[PET-OMat-S (machine-learned potential)] CuAsS in Pbcn: shear modulus (Hill average) = 27.64 GPa, Young's modulus (Hill average) = 72.92 GPa, Poisson's ratio (Hill average) = 0.319, longitudinal speed of sound in a polycrystal = 4.661 km/s, transverse speed of sound in a polycrystal = 2.401 km/s, elastic Debye temperature = 296.4 K
[PET-OMAD-S (machine-learned potential)] AlIn₅P₄Sb₂ in Cm: shear modulus (Hill average) = 26.80 GPa, Young's modulus (Hill average) = 69.32 GPa, Poisson's ratio (Hill average) = 0.293, Vickers hardness (empirical estimate) = 4.047 GPa, longitudinal speed of sound in a polycrystal = 4.322 km/s, transverse speed of sound in a polycrystal = 2.337 km/s
[PET-OMAD-S (machine-learned potential)] ZrGeW₂Si₂ in Amm2: shear modulus (Hill average) = 38.99 GPa, Young's modulus (Hill average) = 108.9 GPa, Poisson's ratio (Hill average) = 0.397, longitudinal speed of sound in a polycrystal = 4.647 km/s, transverse speed of sound in a polycrystal = 1.922 km/s, elastic Debye temperature = 260.2 K
[MACE-MPA-0 (machine-learned potential)] AgNi in Pmma: shear modulus (Hill average) = 32.12 GPa, Young's modulus (Hill average) = 88.12 GPa, Poisson's ratio (Hill average) = 0.372, longitudinal speed of sound in a polycrystal = 4.054 km/s, transverse speed of sound in a polycrystal = 1.832 km/s, elastic Debye temperature = 252.5 K